Calculated properties

Calculations on InGaPAs (space group R3m) (+2.4% biaxial strain in the (0001) plane) with GFN1-xTB (tight binding) yield a lowest ω_opt(Γ) (< 0 if imaginary) of 38.91 cm-1.
Calculations on GeSi2 (space group P3m1) (-2.4% biaxial strain in the (11-20) plane, other dimensions held) with Tersoff (force field) yield a lowest ω_opt(Γ) (< 0 if imaginary) of 103.3 cm-1.
With MACE-MPA-0 (machine-learned potential), we obtain for CuCo3 (space group Cmmm) a lowest ω_opt(Γ) (< 0 if imaginary) of 89.75 cm-1.
With GGA-PBE, we obtain for ordered Sc0.5In0.5N (space group P4/mmm) (+0.75% uniaxial strain along [001]) a lowest ω_opt(Γ) (< 0 if imaginary) of 145.4 cm-1.
Calculations on YNbO2S2 (space group P-4m2) with SevenNet-l3i5 (machine-learned potential) yield a lowest ω_opt(Γ) (< 0 if imaginary) of -188.8 cm-1.
With PET-MAD-S 1.6 (machine-learned potential), we obtain for InAl3C3 (space group P-6m2) a lowest ω_opt(Γ) (< 0 if imaginary) of 94.02 cm-1.
With GGA-PBEsol, we obtain for NaSb (space group P4/mmm) (+2% biaxial strain in the (001) plane) a lowest ω_opt(Γ) (< 0 if imaginary) of 108.2 cm-1.
Calculations on NbAs (niobium arsenide) (space group P-6m2) with GGA-PBEsol yield a lowest ω_opt(Γ) (< 0 if imaginary) of 264.3 cm-1.